Calculated properties

4H-silicon carbide, carbon–phosphorus complex (C_i–P_Si), most stable geometry for each charge state by DD-r2SCAN (remark: the spin is unsure; not checked against measurements) => E(0/+1) - E_VBM 1.75 eV, pressure coefficient of ε(+1/0) − E_V -5 meV/GPa, shift per unit pressure of the (+1/0) trap depth measured from the conduction band edge, E_C − E_T 8 meV/GPa
bilayer of a-Al2O3 on top of a-In3GaZn2O8, O vacancy (charge 0; 3.3 Å into the amorphous Al2O3 from the interface; nearest its centre are Al at 1.8 Å, Al at 1.8 Å and Al at 1.9 Å) in a stack by PBEsol on HSE06 geometries (remark: atoms' shifts narrowly missed their lab check; one small model of the interface) => defect-induced initial-state Al 2p binding-energy shift averaged over 2 atoms 1.8 Å from the defect center 0.18 eV, initial-state contribution to the defect-induced Al 2p binding-energy shift of an atom 1.9 Å from the defect's center 0.06 eV, initial-state contribution to the defect-induced Al 2p binding-energy shift of an atom 2.1 Å from the defect's center 0.04 eV, initial-state ΔBE(O 1s) due to the defect (single atom, lower ΔBE of 2 site types 2.5 Å from defect center) 0.28 eV, defect-induced initial-state O 1s binding-energy shift for one atom 2.5 Å from the defect center (higher-valued of 2 site types at that distance) 0.35 eV, defect-induced initial-state O 1s binding-energy shift averaged over 2 atoms 2.6 Å from the defect center 0.24 eV
sapphire (aluminum oxide), vacancy–carbon complex (Va_O–C_Al), total magnetic moment 0 μB for q = +3 and 1 μB for q = +2, metastable configuration at q = +3 by HSE06 + one-dimensional multiphonon theory (remark: one charge is never the lowest (negative U); the carrier changes its orbital on the way; the repulsion is overstated; such values missed their lab check badly, and real capture can be far faster) => direct MPE hole capture cross section at 300 K (initial charge +2) 3.2e-22 cm², direct MPE hole capture cross section at 150 K (initial charge +2) 7.2e-24 cm², direct MPE hole capture cross section at 450 K (initial charge +2) 2.4e-21 cm², direct multiphonon rate coefficient for hole capture at T = 300 K into the defect with initial charge q = +2 2.6e-15 cm³/s, thermal activation energy of σ_p near 300 K, hole capture by the defect in charge state +2 0.13 eV
low-density amorphous InGaZnO4 (5.53 g/cm³), O atom (bonded to 3 In and 1 Zn; 3.25 Å from the defect) at an O vacancy with one H 2.6 Å away (charge -1; as H on metal; the missing O was bonded to 2 In and 1 Zn; the metals nearest to the vacant site are In at 1.5 Å, In at 1.9 Å, Zn at 3.3 Å, Zn at 3.4 Å and Zn at 3.5 Å) by DFT-r2SCAN (remark: not checked against measurements; a learned potential made the glass; the structure isn't a minimum in HSE06; metals trap two of the electrons, and in HSE06 such forms are almost never as stable as charge +1; without the cell's charged background, about 0.2 eV higher per unit of positive charge; with the core hole its sign may differ) => initial-state O 1s core-level binding energy shift relative to the O average in the defect-free film 0.05 eV, O 1s binding energy shift in the initial-state approximation, relative to the same atom without the defect 0.25 eV
cubic boron phosphide, scandium substituting for boron (Sc_B) by G₀W₀@r2SCAN + r2SCAN relaxation energies (remark: less sure for a partly filled d or f shell; not converged with the cell's size; not checked against measurements) => E(0/+1) - E_VBM 0.51 eV
bilayer of GaSe-type GaInTe2 (Te-Ga-In-Te from the bottom) on GaSe-type GaInTe2 (Te-In-Ga-Te from the bottom) sliding from AbbA BccB to AbbA CaaC stacking, site letters run upward through the stack, cations lowercase and anions uppercase by DFT (LDA) (remark: not checked against measurements) => a (fixed at the monolayer value) 4.118 angstrom, change in the electrostatic potential step (top vacuum minus bottom vacuum) 143.5 mV, out-of-plane 2D switchable polarisation (magnitude of ΔP_z/2) 0.635 pC/m, sliding energy barrier 27.44 meV per unit cell, sliding energy barrier per unit area 1.868 meV/Å², maximum interfacial shear stress between the sliding layers 404 MPa
amorphous Ga-Zn-O with Ga:Zn = 1:2, Ga atom (bonded to 4 O; 3.93 Å from the defect) at an O vacancy (charge +2; the missing O was bonded to 1 Ga and 2 Zn; nearest metals Zn at 2.0 Å, Ga at 2.0 Å, Zn at 2.2 Å, Ga at 3.2 Å and Zn at 3.2 Å) by LAK on r2SCAN geometries (remark: such values missed their lab check; a learned potential made the glass; includes a lasting rearrangement of the glass; the sign means little, as η is near 1) => C_Q(⁷¹Ga) 9.5 MHz
CoSi2 (cobalt disilicide) in Fm-3m, cubic, rhodium substituting for silicon (Rh_Si) by DFT-r2SCAN (remark: not checked against measurements) => defect formation energy of dissolved Rh, chemical potentials fixed by bulk Rh and bulk Si 0.75 eV
Cu(110) (clean surface), ordered monolayer of the thiol C12H26S (R-SH → RS* + ½ H2, R = dodecyl), coverage 4.46 molecules nm⁻², 2 per surface cell by r2SCAN+rVV10 on rev-vdW-DF2 geometries (remark: not checked against measurements) => WF of the uncoated surface 4.55 eV
hydroxylated monoclinic HfO2(-111), with 2.3 terminal OH, 2.3 bridging OH and 2.3 H2O per nm², recoil ejection of H from the surface, kick along the outward normal to the H atom, which has 1 H-O bond to the surface and is outermost, 1.31 nm² cell at 0 K, one trajectory after a recoil of 5.961 eV by r2SCAN molecular dynamics => mag. moment on the H (atomic spheres, 1.68 fs) 0.00 μB, mag. moment on the H (atomic spheres, 3.88 fs) 0.00 μB, mag. moment on the H (atomic spheres, 7.79 fs) 0.32 μB, mag. moment on the H (atomic spheres, 14.72 fs) 0.38 μB, mag. moment on the H (atomic spheres, 22.02 fs) 0.38 μB, mag. moment on the H (atomic spheres, 29.37 fs) 0.38 μB
cation-codoped polar orthorhombic Hf0.5Zr0.5O2 containing Al (6.25% of cation sites) and Ta (6.25% of cation sites), ε = -2% (biaxial), (001) film, Hf14Zr14Al2Ta2O64 SQS supercell, uniform P reversal, oxygen moving across the cation planes via a Pbcm structure by r2SCAN+rVV10 => transition-state volume per cation 31.85 Å^3, theoretical energy band gap (at the transition state) 3.97 eV
α-quartz SiO2 in P3221, Zr on Si's site next to interstitial O, charge -1, spin 1/2, about C1 symmetry, nucleus: O with 1 Si at 1.68 Å and 1 Zr at 2.05 Å, part of the defect, 2.04 Å from the atom with the most spin by DFT-HSE06 => a_iso(¹⁷O) -24.2 MHz, anisotropic ¹⁷O hyperfine coupling constant b (A∥ = a + 2b) -73.0 MHz, e²qQ/h for ¹⁷O -4.84 MHz, η_EFG 0.54, spin density integrated over the atom's Voronoi cell 0.426 electrons, site-projected net spin of s character (PAW sphere) 0.006 electrons